[DD-r2SCAN] monoclinic HfO₂, C at an interstitial site, net magnetization 0 μB (q = 0), 1 μB (q = -1), metastable geometry for q = 0 (remark: a lower electronic state was found; one charge is never the lowest (negative U); such barriers missed their lab check, and real ones can be far lower): classical capture barrier from the configuration-coordinate curves (electron capture at charge 0) = 0.19 eV, Marcus capture barrier (electron capture at charge 0) = 0.14 eV